Simulation summary

[PBEsol] B5Al3PSb7 [Pmm2, No. 25], -2.4% uniaxial deformation along [100]: calculated band gap = 0.00 eV
[LDA] NaBe2Zn2P3 [R3m, No. 160], R3m-ordered, unlike-pair fraction 50% (remark: doubtful: it includes the strain energy of another functional's geometry): ΔHf = -0.24 eV atom⁻¹
[PBEsol] SrB2PtO6 [R-3, No. 148], -3.6% biaxial strain in (0001), no Poisson relaxation: calculated smallest direct gap = 2.742 eV
[PBEsol+D3(BJ)] Na2SiS3 [Cmc21] (remark: doubtful: it includes the strain energy of another functional's geometry): ΔHf = -1.09 eV atom⁻¹
[HSE06] FeRuGa [P1, No. 1]: density of states N(E) averaged over approximately EF ± 0.4 eV = 0.402 states/eV per atom, degree of spin polarisation around EF = -9.81 %, highest spin moment of any atom = 3.212 Bohr magnetons
[r²SCAN+rVV10] Ge2Te [Cmcm, No. 63], with the lattice vectors of Si2Te: density of states N(E) averaged over approximately EF ± 0.2 eV = 0.168 states/eV per atom
[r²SCAN+rVV10] Ni5In2 [Cccm]: volume = 13.1 Å³/atom
[PET-OMAD-S (machine-learned potential)] ZrPdSn [Pnma, No. 62]: ΔHf = -0.75 eV atom⁻¹
[HSE06] ordered Hg0.25Mg0.75S0.75Te0.25 [R3m, No. 160]: calculated band gap = 0.96 eV
[r2SCAN] TiRuAl [Amm2, No. 38], -1.5% uniaxial deformation along [001]: calculated band gap = 0.00 eV
[mBEEF] TiPd2O6 [P-31m, No. 162], with the lattice vectors of ZrPd2O6: calculated band gap = 1.10 eV
[LDA] ScGeIO6 [P312], on the lattice of ScPbIO6: 50th-percentile optical transition energy = 5.923 eV